First-principles data

YVPd6 in P4/mmm, #123; r²SCAN; B0: 156 GPa
Sr2AgZrSe5 in Cmc21, #36; r²SCAN+rVV10; maximum ρλ over the transport axes: 334 ×10⁻¹⁶ Ω m²
VCrFeGe in F-43m, #216; r²SCAN; net spin moment: 0.25 Bohr magnetons per atom
Sc2AsP in P63/mmc; r²SCAN; unscreened Drude ħω_p: 2.36 eV; minimum unscreened plasma energy over polarizations: 2.08 eV; lowest plasmon energy ħω_pl: 17.42 eV; solar absorptivity of the opaque material: 59 %; VLT (10 nm film): 33 %; hyperbolic spectral bandwidth Δ(ħω): 0.00 eV
Sr2YScSe4 in P2/m; r²SCAN+rVV10; wavelength at the reflectance minimum: 540 nm; reflectance R(λ_dip): 6 %
Ba6Bi3P in P21/c, #14; r²SCAN+rVV10; average QTAIM charge of Ba: 1.26 e; average QTAIM charge of Bi: -1.87 e; average QTAIM charge of P: -1.95 e
RaSn3Br8 in R-3m; r²SCAN+rVV10; conduction-band effective mass: 0.83 m_0
La2OTe2 in Ibam, #72; r²SCAN+rVV10; electron effective mass along the c axis: 0.28 m_0; electron mass parallel to the b-axis: 0.37 m_0; electron mass parallel to the a-axis: 0.73 m_0
GeNF in Cmc21, #36; r²SCAN+rVV10 shifted to the HSE06 gap; photon energy at which the direct absorption coefficient reaches 1 μm⁻¹: 4.66 eV; computed absorption threshold measured from the band-gap energy: 0.18 eV; photon energy at which the direct absorption coefficient reaches 10 μm⁻¹: 6.21 eV; 589 nm absorption coefficient due to k-conserving transitions: 0.00 per μm; photovoltaic efficiency limit of a 0.5 μm film from direct optical transitions: 0.0 %
V3GaAl in C2/m, #12; r²SCAN; per-atom electron population of the occupied V(3d) states: 3.9; band center ε_3d − EF of occupied V states: -1.33 eV; per-atom electron population of the occupied Ga(4s) states: 1.1; band center ε_4s − EF of occupied Ga states: -7.00 eV; per-atom electron population of the occupied Ga(4p) states: 2.5; band center ε_4p − EF of occupied Ga states: -3.19 eV
Ba2PtGe in P21/m, #11; r²SCAN; average QTAIM charge of Ba: 1.18 e; average QTAIM charge of Pt: -1.43 e; average QTAIM charge of Ge: -0.93 e
Pb2HgO2I2 in C2/m; r²SCAN+rVV10 shifted to the HSE06 gap; photon energy at which the direct absorption coefficient reaches 1 μm⁻¹: 3.17 eV; computed absorption threshold measured from the band-gap energy: 0.52 eV; photon energy at which the direct absorption coefficient reaches 10 μm⁻¹: 3.65 eV; 589 nm absorption coefficient due to k-conserving transitions: 0.00 per μm; photovoltaic efficiency limit of a 0.5 μm film from direct optical transitions: 3.1 %
K2NpPuS4 in P2/m, #10; r²SCAN+rVV10; magnitude of ms(Np) with SOC: 3.50 Bohr magnetons; magnitude of ms(Pu) with SOC: 4.61 Bohr magnetons; total spin magnetic moment with spin-orbit coupling: 8.73 μB per formula unit
chopinite Mg3(PO4)2 in P21/c, #14; r²SCAN; electron mass parallel to the b-axis: 0.45 m_0; electron mass parallel to the a-axis: 0.46 m_0; conduction-band effective mass normal to the (001) plane: 0.48 m_0
Ti3ZnN in Pm-3m, #221; r²SCAN; ε2^inter(3 eV): 11; ε2^inter(5 eV): 6.3
Hf2Zr3Rh in Cmmm, #65; r²SCAN; real part of the dielectric function at 633 nm: -5.7; dielectric loss factor ε″ at 633 nm wavelength: 21